1. neutral Ga atom interacting with a neutral In atom in vacuum, lowest-lying electronic state obtained: scalar-relativistic r²SCAN energy of the next electron configuration found above the lowest (1.8 Å apart) 0.99 eV, energy of the next electron configuration found above the lowest (2 Å apart) 0.94 eV, energy of the next electron configuration found above the lowest (2.2 Å apart) 0.76 eV, energy of the next electron configuration found above the lowest (2.4 Å apart) 0.36 eV
2. rutile magnesium difluoride (space group P42/mnm, No. 136), sulfur at the fluorine position: HSE06 (remark: not checked against measurements) zero phonon line (hole capture at charge -1) 5.64 eV, relaxation energy (hole capture at charge -1) 2.04 eV, mean phonon energy (hole capture at charge -1) 47 meV, lower bound on the Huang Rhys factor (hole capture at charge -1) 43.7, classical barrier to nonradiative capture (hole capture at charge -1) 1.58 eV, emission peak if radiative (hole capture at charge -1) 3.59 eV
3. InGaZnO4 with an amorphous structure, Zn atom (bonded to 4 O; 3.15 Å from the defect) at an O vacancy (charge +2; the missing O was bonded to 2 In and 2 Zn; nearest metals Zn at 2.0 Å, In at 2.2 Å, In at 2.5 Å, Zn at 2.6 Å and Ga at 3.1 Å): HSE06 on r²SCAN geometries (remark: such values missed their lab check; a learned potential made the glass; includes a lasting rearrangement of the glass) quadrupole coupling C_Q of ⁶⁷Zn 20.0 MHz
4. clean (111) surface of copper, C atom (in C6H16NSi; bonded to H, N and 2 C; one of 2 alike) of reacted SiH3(NiPr2) (split into C6H16NSi (on Cu) and H (on Cu)), surface coverage 1.14 nm⁻²: r²SCAN on r²SCAN+rVV10 geometries (remark: other products may be lower) Bader charge of C (ground state) 0.42 e